1. monoclinic HfO2, (Zr_Hf–Sn_Hf) defect complex, charge -1, spin 1/2, about C1 symmetry, nucleus: Hf with 7 O at 2.06 to 2.23 Å, 4.0 Å from the atom with the most spin: HSE06 (remark: this charge is never the stable one) net spin within the atom's Voronoi cell 0.008 electrons, d-orbital spin population in the atom's PAW sphere 0.006 electrons
2. 4H-SiC, pair made of vanadium on the Si site and S on the C site, 4H polytype, charge +1, spin 1, on the quasi-cubic site of C and the quasi-cubic site of Si, about C3v symmetry, nucleus: Si with 4 C at 1.84 to 1.90 Å, 3.16 Å from the atom with the most spin, mean of 6 alike: DD-PBE0 on HSE06 geometries net spin within the atom's Voronoi cell 0.006 electrons
3. diamond cubic Si (Fd-3m), Au on Si's site next to Ga on Si's site, charge +1, spin 1/2, about Cs symmetry, nucleus: Au with 3 Si at 2.42 to 2.44 Å and 1 Ga at 2.64 Å, part of the defect, 2.42 Å from the atom with the most spin: r²SCAN on HSE06 geometries net spin within the atom's Voronoi cell 0.149 electrons
4. ordered Hf0.5Zr0.5O2 (Pc), (Y_Hf–La_Zr) defect complex, polar orthorhombic phase, Hf and Zr in alternate (001) planes, charge -1, spin 1/2, about C1 symmetry, nucleus: Hf with 7 O at 2.01 to 2.34 Å, 2.06 Å from the atom with the most spin: HSE06 (remark: this charge is never the stable one) net spin within the atom's Voronoi cell -0.012 electrons, net s-electron spin within the atom's projector augmented-wave sphere -0.001 electrons, p-projected spin magnetization within the atom's PAW sphere -0.001 electrons, d-orbital spin population in the atom's PAW sphere -0.012 electrons